Calculated properties

Formula  Symmetry  Theory  Remark  Result
Cs2GaCl5  I4mm  r2SCAN meta-GGA  -  heat of formation -1.9 eV atom⁻¹
HfSSe  P-3m1, #164  HSE06+D3(BJ)  -  computed VBM–CBM gap 1.2 eV
Ba<sub>2</sub>Mg<sub>2</sub>Al  C2/m, #12  HSE06 hybrid DFT  -  computed VBM–CBM gap 0.0 eV
Cd5S2Se3  R-3m  TM  doubtful: it includes the strain energy of another functional's geometry  heat of formation -0.5 eV atom⁻¹